[HSE06 on r2SCAN geometries] non-crystalline Ga2O3, Ga atom (neighbours O at 1.86, 1.87, 1.88 and 1.88 Å; nearest metal Ga at 3.18 Å; 4.46 Å from the defect) at an O vacancy (charge +1; the missing O was bonded to 3 Ga; nearest metals Ga at 1.7 Å, Ga at 2.0 Å, Ga at 2.8 Å, Ga at 3.1 Å and Ga at 3.4 Å) (remark: not checked against measurements; a learned potential made the glass; it may ionize in a larger cell; this method's Ga and In couplings were 30 to 70% too small in two measured radicals; the isotropic part lacks core polarization; this form is never the stable one in HSE06): isotropic ⁶⁹Ga hyperfine coupling = 112 MHz, principal ⁶⁹Ga hyperfine value (smallest in size) = 110 MHz, principal ⁶⁹Ga hyperfine value (middle in size) = 111 MHz, principal ⁶⁹Ga hyperfine value (largest in size) = 116 MHz
[DFT-r2SCAN] amorphous InGaZnO4 (cooled at 270 K/ps), Ga atom (neighbours O at 1.84, 1.85, 1.85 and 1.90 Å; nearest metal Ga at 3.05 Å; 4.12 Å from the defect) at an O vacancy (charge +1; the missing O was bonded to 1 In, 1 Ga and 2 Zn; nearest metals Ga at 1.6 Å, Zn at 2.1 Å, In at 2.3 Å, Zn at 2.7 Å and Ga at 3.4 Å) (remark: not checked against measurements; a learned potential made the glass; the structure isn't a minimum in HSE06; this method's Ga and In couplings were 30 to 70% too small in two measured radicals; the isotropic part lacks core polarization; this form is never the stable one in HSE06): isotropic ⁶⁹Ga hyperfine coupling = 61.4 MHz, principal ⁶⁹Ga hyperfine value (smallest in size) = 56.9 MHz, principal ⁶⁹Ga hyperfine value (middle in size) = 57.4 MHz, principal ⁶⁹Ga hyperfine value (largest in size) = 70.0 MHz